Calculated properties

crystal  method  theoretical VBM–CBM gap [eV]
ilmenite-type LiAsO3  GW (G0W0@PBE)  5.7